DFT results

Ca1 Ga1 [I4/mmm, No. 139] by r2SCAN -> field gradient Vzz (Ga) -0.89 ×10²¹ V/m², field gradient's asymmetry (Ga) 0.54, quadrupole coupling size (Ga) 3.69 MHz, highest NQR line (Ga) 1.93 MHz
ordered Ta$_{0.25}$Nb$_{0.75}$V$_2$ [P3m1, No. 156] by r2SCAN -> field gradient Vzz (Ta) 5.19 ×10²¹ V/m², field gradient's asymmetry (Ta) 0.00, quadrupole coupling size (Ta) 398 MHz, highest NQR line (Ta) 85.2 MHz